Calculated properties

TM gives MnFe$_{4}$ (C2/m) ((001)-plane biaxial strain: +3.6%) a net spin moment of 1.95 μB per atom.
DFT (LDA) predicts that H$_{4}$FeO$_{2}$Br$_{2}$ (C2/m) (up-down-up-down spin configuration) has a net spin moment of 0.00 μB per atom.
r2SCAN+SOC predicts that vanadium ditelluride (VTe$_{2}$) (P6$_{3}$mc) (remark: doubtful) has a net spin moment of 0.45 μB per atom.
DFT-PBEsol gives GdCdGa (P6$_{3}$/mmc) (using the GdZnGa cell parameters) a net spin moment of 2.42 μB per atom.
hybrid DFT (HSE06) gives SmRhP (I4$_{1}$md) (using the LaRhP cell parameters) a net spin moment of 1.72 μB per atom.
PBEsol+SOC predicts that MoFe$_{7}$ (P$\bar{6}$m2) has a net spin moment of 0.11 μB per atom.
DFT (r2SCAN) predicts that BaFePtP$_{2}$ (F222) (uniaxial strain ∥ [110]: -4.5%, transverse dimensions constant) has a net spin moment of 0.00 μB per atom.
hybrid DFT (HSE06) predicts that LiMnN (Pmn2$_{1}$) has a net spin moment of 0.33 μB per atom.
DFT-PBEsol predicts that Co$_{3}$Si (Pm$\bar{3}$m) (FM ordering) has a net spin moment of 0.27 μB per atom.
rev-vdW-DF2 gives ordered Ni$_{2}$CuIn$_{0.5}$Ga$_{0.5}$ (I4/mmm) (using the Pt$_{4}$Cu$_{2}$InGa cell parameters) a net spin moment of 0.00 μB per atom.
DFT-PBEsol predicts that hexagonal gadolinium oxide has a net spin moment of 2.80 μB per atom.
DFT (r2SCAN) predicts that Li$_{14}$Mn$_{2}$O$_{9}$ (P$\bar{3}$) ((0001) biaxial strain, ε$_{∥}$ = +3%, ε$_{⊥}$ = 0) has a net spin moment of 0.40 μB per atom.